Calculated properties

- Zn4S3Se (P3m1): RPBE E_f -0.7 eV per atom
- TaMoW2 (F-43m): LDA (remark: doubtful: it includes the strain energy of another functional's geometry) E_f -0.1 eV per atom
- Pt3 S6 Se2 Ta1 (P2/m): r²SCAN+rVV10 (remark: doubtful: it includes the strain energy of another functional's geometry) E_f -0.6 eV per atom
- GeSi3C6 (R3m): LDA (remark: doubtful: it includes the strain energy of another functional's geometry) E_f 0.7 eV per atom
- yttrium indium gallium oxide YInGa2O6 (P-3m1): MACE-MPA-0 (machine-learned potential) E_f -2.4 eV per atom
- copper zinc oxide CuZnO2 (P-4m2): SevenNet-l3i5 (machine-learned potential) E_f -0.9 eV per atom
- intermetallic TiCd2 (P63/mmc): GGA-PBE E_f 0.2 eV per atom
- Ga2TeSe (P-6m2): SevenNet-0+D3(BJ) (machine-learned potential) E_f -0.4 eV per atom
- Al2 As5 B2 Ga1 (Imm2): MACE-MPA-0+D3(BJ) (machine-learned potential) E_f -0.1 eV per atom
- titania-B: AM05 (remark: doubtful: it includes the strain energy of another functional's geometry) E_f -3.0 eV per atom; vs measured: TiO2 (orthorhombic): formation enthalpy = -912 kJ/mol, or -3.15 eV/atom (293 K)
- SnSiS4 (P2/m): PET-OMAD-S+D3(BJ) (machine-learned potential) E_f -0.6 eV per atom
- potassium lead phosphide K4PbP2 (R-3m): PET-OMat-S (machine-learned potential) E_f -0.1 eV per atom